Calculated properties

With PBEsol, we obtain for antiperovskite Ca3SnO (space group Pm-3m) (+0.75% biaxial strain in the (001) plane) (remark: without LO-TO splitting) a highest-frequency Γ mode without LO–TO splitting of 311 cm⁻¹.
With PBEsol, we obtain for NaCl-type LaTe (remark: without LO-TO splitting) a highest-frequency Γ mode without LO–TO splitting of 156 cm⁻¹.